| compound | symmetry | method | remark | net spin moment [μ_B/atom] |
|---|---|---|---|---|
| KAuS | Cmcm | r2SCAN+rVV10 | - | 0.00 |
| Ga₃AsS₃ | R3m | r2SCAN+rVV10 | - | 0.00 |
| Zn₁₂(NH₂)₁₂ClF₁₁ | Cm | r2SCAN meta-GGA | - | 0.00 |
| Ba₄Bi₃SnO₁₂ | R3̄ | r2SCAN+rVV10 | - | 0.00 |
| Ti₅Ge₃ | P6₃/mcm | r2SCAN meta-GGA | - | 0.00 |
| HfTiMoO7 | Cmcm | r2SCAN meta-GGA | - | 0.00 |
| BiCoTe | P2₁3 | r2SCAN+rVV10 | - | 0.00 |
| LaSn3P3 | C2/m | HSE06 hybrid DFT | - | 0.00 |
| NiCuGaAl | F4̄3m | r2SCAN meta-GGA | - | 0.00 |
| LiNbO3-type lithium tantalate | - | r2SCAN meta-GGA | - | 0.00 |
| PtSnO₄ | I4/m | r2SCAN meta-GGA | - | 0.00 |
| copper(II) chloride | Pbca | r2SCAN meta-GGA | the magnetic order is undecided | 0.00 |
| PbSn2O6 | P21/c | r2SCAN meta-GGA | - | 0.00 |
| TaV₂P₆ | C2/m | r2SCAN meta-GGA | - | 0.00 |
| CdAsP | I2₁2₁2₁ | r2SCAN+rVV10 | - | 0.00 |
| ZrPo3 | P21/m | r2SCAN+rVV10 | - | 0.00 |